DFT results

With r²SCAN+rVV10, we obtain for P21/c ZrO2(11-1) on Im-3m Nb(100) (remark: an idealized interface; this method failed its lab check) an inverse interface capacitance with frozen ions of -3.4 m²/F and an added equivalent oxide thickness with frozen ions of -1.2 Å.
Calculations on tetragonal SrS2(001) on cubic CaTe(100) with r²SCAN+rVV10 with HSE06 band edges yield a valence offset (film less substrate) of -1.14 eV and a conduction offset (film less substrate) of -0.79 eV.